At the r2SCAN level, the (001) facet of La3Ni2Si3 [Cmcm] (7.6-Å-thick slab) shows an average nearest-neighbour interatomic distance of 2.611 angstrom, a geometric slab thickness excluding atomic radii of 5.752 angstrom and a minimum nearest-neighbour distance of 2.348 angstrom.

According to r2SCAN, the (001) surface of YNiO3 [Pnma] (10.3 Å film) has an average nearest-neighbour interatomic distance of 1.967 angstrom, a geometric slab thickness excluding atomic radii of 9.410 angstrom and a minimum nearest-neighbour distance of 1.848 angstrom.

At the HSE06+D3 level, a 2D form of BBiCaS4 [C2/m] (2-layer-thick film) shows an average nearest-neighbour interatomic distance of 2.139 angstrom, a thickness between the outermost atoms of 14.47 angstrom and an average spacing between neighboring layers of 8.309 angstrom.

At the HSE06 level, the (100) facet of Bi2Se2Te [Immm] (10.6-Å-thick slab) shows an average nearest-neighbour interatomic distance of 2.831 angstrom, a geometric slab thickness excluding atomic radii of 8.898 angstrom and a minimum nearest-neighbour distance of 2.710 angstrom.

At the r2SCAN level, the (001) facet of fcc rhodium (5.7-Å-thick slab) shows an average nearest-neighbour interatomic distance of 2.639 angstrom, a geometric slab thickness excluding atomic radii of 3.658 angstrom and a minimum nearest-neighbour distance of 2.639 angstrom.

At the r2SCAN level, the (10-11) surface of Nb3N2 [R-3c] (8.7 Å film) shows an average nearest-neighbour interatomic distance of 2.082 angstrom, a geometric slab thickness excluding atomic radii of 7.483 angstrom and a minimum nearest-neighbour distance of 1.979 angstrom.

At the PBEsol level, the (110) facet of PuRu [Pm-3m] (9.4-Å-thick slab) (remark: doubtful) shows an average nearest-neighbour interatomic distance of 2.752 angstrom, a geometric slab thickness excluding atomic radii of 7.258 angstrom and a minimum nearest-neighbour distance of 2.632 angstrom.

At the r2SCAN level, the (100) facet of Al5HfRh2 [I4/mmm] (8.1-Å-thick slab) shows an average nearest-neighbour interatomic distance of 2.549 angstrom, a geometric slab thickness excluding atomic radii of 6.208 angstrom and a minimum nearest-neighbour distance of 2.430 angstrom.

At the r²SCAN+D3(BJ) level, a 2D form of LaSTe2 [Cmcm] (2-layer-thick film) shows an average nearest-neighbour interatomic distance of 2.944 angstrom, a thickness between the outermost atoms of 21.45 angstrom and an average spacing between neighboring layers of 12.60 angstrom.

At the r2SCAN level, the (11-20) facet of GaRu2Sc4Zn [R-3m] (4.6-Å-thick slab) shows an average nearest-neighbour interatomic distance of 2.579 angstrom, a geometric slab thickness excluding atomic radii of 2.608 angstrom and a minimum nearest-neighbour distance of 2.499 angstrom.

According to HSE06, the (100) facet of Ag3AsS4 (silver thioarsenate) [I-42m] (8.4-Å-thick slab) has an average nearest-neighbour interatomic distance of 2.278 angstrom, a geometric slab thickness excluding atomic radii of 8.637 angstrom and a minimum nearest-neighbour distance of 2.141 angstrom.

At the PBEsol level, the (110) facet of Co2Ni [I4/mmm] (8.6-Å-thick slab) shows an average nearest-neighbour interatomic distance of 2.396 angstrom, a geometric slab thickness excluding atomic radii of 6.838 angstrom and a minimum nearest-neighbour distance of 2.377 angstrom.

At the PBEsol level, a (0001) slab of CuPt2 (thickness of about 13 Å, with substitution of the outermost Pt by Ni) shows an average nearest-neighbour interatomic distance of 2.502 angstrom, a thickness between the outermost atoms of 10.42 angstrom and a substituent–host nearest-neighbor distance in the film of 2.435 angstrom.

According to r2SCAN, the (110) facet of Pd3Pt5 [P4/mmm] (7.8-Å-thick slab) has an average nearest-neighbour interatomic distance of 2.720 angstrom, a geometric slab thickness excluding atomic radii of 5.984 angstrom and a minimum nearest-neighbour distance of 2.676 angstrom.

At the r2SCAN level, the (10-11) facet of FePt4 [R-3m] (9.4-Å-thick slab) shows an average nearest-neighbour interatomic distance of 2.602 angstrom, a geometric slab thickness excluding atomic radii of 9.083 angstrom and a minimum nearest-neighbour distance of 2.546 angstrom.

At the r2SCAN level, the (100) surface of CoAu2Zn5 [I4/mmm] (5.9 Å film) shows an average nearest-neighbour interatomic distance of 2.533 angstrom, a geometric slab thickness excluding atomic radii of 4.514 angstrom and a minimum nearest-neighbour distance of 2.382 angstrom.